Simulation summary

orthorhombic intermetallic HfMoGa6 (Cmmm) by r2SCAN → shear modulus 87 GPa, elastic modulus (E) 214 GPa
rhombohedral zinc metaborate (ZnB2O4) (R-3) by r²SCAN+rVV10 → shear modulus 101 GPa, elastic modulus (E) 265 GPa
monoclinic Si2O3S (C2/m) by r²SCAN+rVV10 → shear modulus 7 GPa, elastic modulus (E) 18 GPa
orthorhombic Ca3Sn2O7 (calcium tin oxide) (Cmc2_1) by r²SCAN+rVV10 → shear modulus 71 GPa, elastic modulus (E) 185 GPa
BaAgSF (P4/nmm) by r²SCAN+rVV10 → shear modulus 29 GPa, elastic modulus (E) 74 GPa
KCuS (Cmcm) by r²SCAN+rVV10 → shear modulus 11 GPa, elastic modulus (E) 29 GPa
monoclinic SrZrSiO5 (C2/c), no spin by r2SCAN → shear modulus 56.2 GPa, elastic modulus (E) 146 GPa
tetragonal ZnBe3Te4 (zinc beryllium telluride) (I-42m) by r²SCAN+rVV10 → shear modulus 37 GPa, elastic modulus (E) 92 GPa
monoclinic intermetallic Pd6AuAl (C2/m) by r2SCAN → shear modulus 42 GPa, elastic modulus (E) 117 GPa
tetragonal Rh5Cd2B2As (P4/mbm) by LDA → shear modulus 69 GPa, elastic modulus (E) 188 GPa
tetragonal Na3In2AlTe6 (sodium indium aluminum telluride) (I-42d) by r²SCAN+rVV10 → shear modulus 5 GPa, elastic modulus (E) 15 GPa
monoclinic Ca2Y8Th2C15 (calcium yttrium thorium carbide) (P2/m) by PBEsol → shear modulus 51 GPa, elastic modulus (E) 132 GPa
rhombohedral NaAlGe (sodium aluminum germanide) (R-3m) by r2SCAN → shear modulus 26 GPa, elastic modulus (E) 64 GPa
triclinic CuMgTeSe3O10 (P-1) by r²SCAN+U+rVV10 → shear modulus 34 GPa, elastic modulus (E) 87 GPa
monoclinic MnFeSi2 (manganese iron silicide) (P2_1) by r2SCAN → shear modulus 119 GPa, elastic modulus (E) 295 GPa
orthorhombic intermetallic Er8Os5Cu3 (Pmm2) by r2SCAN → shear modulus 29 GPa, elastic modulus (E) 78 GPa